Q: What does GGA-PBEsol give for TaTiRu2 (space group P4/mmm)?
A: The calculated electronic band gap is 0.0 eV.

Q: What does GGA-PBEsol give for rhombohedral BiFeO3 (space group R3c) (+1% biaxial strain in the (11-20) plane)?
A: The reciprocal of the direction-averaged inverse hole effective mass is 2.922 m₀, the highest spin magnetic moment among all atomic sites is 3.534 Bohr magnetons, the ΔE vs. the undeformed cell is 1.162 meV per atom and the direction-averaged in-plane stress σ<sub>ip</sub> (positive for tension) is 1.521 GPa.
Experimentally, unstrained BiFeO3 (R3c) has an ordered moment of 3.75 μB (for Fe).

Task: estimate the HSE12s result for Pt<sub>3</sub>Fe<sub>3</sub>Cu<sub>2</sub> (space group Cmmm, no. 65) (in the unit cell of Ni<sub>3</sub>Fe<sub>3</sub>Cu<sub>2</sub>) (remark: doubtful: the cell isn't fully relaxed).
Answer: calculated electronic band gap 0.0 eV

Q: What does GGA-PBEsol give for RhCo<sub>5</sub>Ni<sub>4</sub> (space group P3m1, no. 156) ((0001) plane strained biaxially by -2.25%)?
A: The DOS near E<sub>F</sub> (about ±0.2 eV) is 1.089 states/eV per atom, the spin polarisation in the vicinity of the Fermi level is -55.04 %, the highest spin magnetic moment among all atomic sites is 1.731 Bohr magnetons, the ΔE vs. the undeformed cell is 18.98 meV per atom and the direction-averaged in-plane stress σ<sub>ip</sub> (positive for tension) is -12.89 GPa.

Task: estimate the r²SCAN result for NbAl<sub>3</sub> (space group Pmm2, no. 25).
Answer: V/N 16 Å³ per atom

Q: What does SCAN+rVV10 give for MnTe<sub>2</sub> (space group R-3m, no. 166)?
A: The calculated electronic band gap is 0.0 eV.

Task: estimate the PET-OMat-S (machine-learned potential) result for Mg2Sc2Mn (space group I4/mmm).
Answer: G<sub>VRH</sub> 26.88 GPa, polycrystalline Young's modulus (Hill) 67.90 GPa, C<sub>11</sub> 96.45 GPa, C<sub>12</sub> 35.80 GPa, C<sub>13</sub> 36.74 GPa and C<sub>33</sub> 47.30 GPa

Task: estimate the GGA-PBEsol result for ordered Co<sub>2</sub>Ge<sub>0.5</sub>Si<sub>0.5</sub> (space group P4/mmm, no. 123).
Answer: V/N 12 Å³ per atom

Task: estimate the GGA-PBEsol result for RuCo6 (space group C2/m) (-0.5% biaxial strain in the (100) plane).
Answer: DOS near E<sub>F</sub> (about ±0.2 eV) 1.446 states/eV per atom, spin polarisation in the vicinity of the Fermi level -27.46 %, highest spin magnetic moment among all atomic sites 1.661 Bohr magnetons, ΔE vs. the undeformed cell 0.537 meV per atom and direction-averaged in-plane stress σ<sub>ip</sub> (positive for tension) -1.708 GPa

Task: estimate the LC-ωPBE result for Cu2GaAlSe4 (space group Aem2) (+1.2% biaxial strain in the (001) plane).
Answer: calculated electronic band gap 5.5 eV
As measured, unstrained CuAl0.5Ga0.5Se2 (alloy) has a band gap of 2.21 eV (single crystal, 10 K, from A exciton series, wavelength-modulated reflectivity).

Q: What does HISS give for SrZnSi (space group P-6m2, no. 187)?
A: The DOS near E<sub>F</sub> (about ±0.2 eV) is 0.215 states/eV per atom and the mean Fermi velocity ⟨v<sub>F</sub>⟩ is 4.244 10⁵ m/s.

Q: What does SevenNet-l3i5 (machine-learned potential) give for Mg<sub>6</sub>TiS<sub>8</sub> (space group Fm-3m, no. 225)?
A: The aggregate compressional wave velocity V<sub>P</sub> is 6.354 km s⁻¹, the polycrystalline shear wave velocity is 3.554 km s⁻¹ and the elastic Debye temperature θ<sub>D</sub> is 442.7 K.

Task: estimate the PBEsol+DMFT result for L10 NiFe (space group P4/mmm) (+2.25% shear strain between [100] and [001]).
Answer: largest persistent d-electron local moment in the paramagnet 2.079 Bohr magnetons and max. instantaneous d moment 2.502 Bohr magnetons

Q: What does r²SCAN give for PbSn<sub>2</sub>HgTe<sub>4</sub> (space group Cmmm, no. 65)?
A: The cell parameter a is 8.925 Å, the length of lattice vector b is 12.75 Å, the unit-cell parameter c is 4.477 Å, the density is 7.537 g cm⁻³ and the average nearest-neighbor distance ⟨d<sub>NN</sub>⟩ is 3.139 Å.

Task: estimate the optPBE-vdW result for Ni6ZnIn (space group P-6m2) (spins ferromagnetic).
Answer: net magnetic moment μ 0.2 μB per atom

Q: What does GGA-PBEsol give for In2ZnTe2 (space group P21/m)?
A: The formation energy is -0.1 eV per atom.

Task: estimate the HSE result for LiNbCoAl (space group F-43m, no. 216) (-0.8% [110] uniaxial strain).
Answer: V/N 13 Å³ per atom

Q: What does HSE give for InGaB2P4 (space group P1)?
A: The calculated min. direct gap is 1.257 eV.

Task: estimate the HSE result for Al<sub>2</sub>InAs<sub>3</sub> (space group Cmc2<sub>1</sub>, no. 36) (+0.75% [001] uniaxial strain).
Answer: calculated min. direct gap 1.928 eV, ΔE vs. the undeformed cell 0.560 meV per atom and uniaxial stress σ (positive in tension) 0.974 GPa

Q: What does LDA give for YMnC<sub>2</sub> (space group Cmcm, no. 63) (90° spiral spin structure)?
A: The net magnetic moment μ is 0.0 μB per atom.

Q: What does r²SCAN give for GaBSbAs (space group Pmm2, no. 25)?
A: The formation energy is 0.1 eV per atom.

Task: estimate the GGA-PBEsol result for Pd<sub>5</sub>Ag<sub>2</sub>As (space group I4/mmm, no. 139) ((110) plane strained biaxially by -1.5%).
Answer: V/N 15 Å³ per atom

Q: What does Stillinger-Weber (force field) give for HgZn<sub>4</sub>S<sub>2</sub>Te<sub>3</sub> (space group Cm, no. 8) ((001) plane strained biaxially by -1.5%)?
A: The ΔE vs. the undeformed cell is 4.050 meV per atom and the direction-averaged in-plane stress σ<sub>ip</sub> (positive for tension) is -1.724 GPa.

Q: What does SevenNet-0 (machine-learned potential) give for CrCu<sub>2</sub>ZnN (space group P4/mmm, no. 123)?
A: The lowest optical-branch frequency at the BZ center (negative for an imaginary mode) is 66.14 cm^-1.